Calculated properties

Nb on Ti's site in amorphous Ru50Ti50 (mean over sites) was studied in r2SCAN meta-GGA (remark: a learned potential made the glass), where its Nb Bader charge equals 0.94 e, its atoms-in-molecules (AIM) volume of Nb equals 14.0 Å³, its local magnetic moment of Nb equals 0 Bohr magnetons and its nearest-neighbour distance from Nb equals 2.52 Å.